Computed values

Ta2RuNiSi2 (space group No. 160), (11-20) surface, 4.1 Å slab; DFT-PBEsol; conduction band minimum below the vacuum level 4.4 eV
ScInGaN3 (space group Cc), neutral Sc vacancy, 36-atom cell; HISS (remark: doubtful); calculated largest energy gap near the Fermi level 1.659 eV
BaPdO3 (space group No. 186), (10-10) surface, 14.7 Å slab; DFT-PBEsol; ionization potential (IP) 3.8 eV
W6Si3CN2 (space group No. 3); DFT-PBEsol; bulk elastic modulus 273 GPa
SrAgSi (space group I-4m2), Au substituting for Ag, 1 in 10; TM (remark: doubtful: it includes the strain energy of another functional's geometry); ΔE_sub -0.8 eV
Au4GaSnSb2 (space group No. 139); PET-MAD-S 1.6 (machine-learned potential); enthalpy of formation 0.0 eV/atom
Hf2CrB6 (space group No. 191); SevenNet-0 (machine-learned potential); C44 79.75 GPa; polycrystalline Poisson's ratio ν (Hill average) 0.286; polycrystalline longitudinal sound velocity 5.751 km s⁻¹; speed of sound (shear waves, polycrystal) 3.150 km s⁻¹; θD from the mean sound velocity 499.4 K
InAl2As3 (space group No. 31), (100) surface, 12.3 Å slab; DFT-PBEsol; surface energy 0.7 J/m²